Simulation summary

r²SCAN run on L21 MnCo₂Si, +2.4% biaxial strain parallel to (001) finished: calculated band gap Eg = 0.0 eV; vs lab value: unstrained MnCo2Si (full-Heusler, Fm-3m): band gap = 0 eV (metallic, no gap)
GGA-PBEsol run on Pt₅InGe in P4/mmm, -1.5% biaxial strain parallel to (001) finished: mean density of states in a window of roughly ±0.2 eV centred on EF = 0.425 states/eV per atom, strain energy Es = 6.698 meV per atom, average in-plane stress (σxx + σyy)/2 (tensile > 0) = -4.569 GPa